Task: estimate the DFT-r2SCAN result for monoclinic CsUO3Br (space group P21/m, no. 11) (+3% uniaxial deformation along [010]).
Answer: E_strain 5.000 meV/atom and uniaxial stress (tension positive) 2.129 GPa